With LAK, we obtain for NbTaRb2O6 (space group Pmm2) a calculated band gap of 2.9 eV.